Formula  Symmetry  Case  Theory  Mean electron effective mass [electron masses]  experiment
tetragonal inverse spinel zinc orthogermanate  -  carriers: electrons  HSE06 with spin-orbit coupling where it matters  0.28  -
Mg2PI  R-3m  -  r²SCAN  0.48  -
triclinic HgPSe<sub>2</sub>S  P-1  -  r2SCAN+rVV10  0.46  -
orthorhombic KTlBi<sub>2</sub>S<sub>4</sub>  Imma  -  r2SCAN+rVV10  0.19  -
demicheleite-(Cl) (bismuth thiochloride)  Pnma  -  r2SCAN+rVV10  0.67  -
trigonal NaMnIO<sub>6</sub>  P312  -  r2SCAN+U  0.99  -
monoclinic LiYI<sub>4</sub>  P2/m  -  r2SCAN+rVV10  0.82  -
TiSb2O6  P3  -  r2SCAN+rVV10  1.47  -
orthorhombic gallium sesquitelluride  Imm2  -  r2SCAN+rVV10  0.26  Ga2Te3 (α, cubic, F-43m): electron mass 0.39 m_e
hexagonal zinc indium selenide  P6<sub>3</sub>mc  -  r²SCAN  0.11  -
rhombohedral Ca<sub>2</sub>BiAlO<sub>6</sub>  R-3  -  r²SCAN  0.66  -
monoclinic tritin tetraoxide  P2<sub>1</sub>/c  -  r2SCAN+rVV10  0.57  -
orthorhombic Y<sub>2</sub>Se<sub>3</sub>Br  Immm  -  r²SCAN  0.39  -
Pb2WO5  C2/m  -  r²SCAN  0.93  -
orthorhombic ZnGaSnP<sub>3</sub>  C222<sub>1</sub>  -  r²SCAN  0.18  -
MgAs2O4  P21/c  -  r²SCAN  1.21  -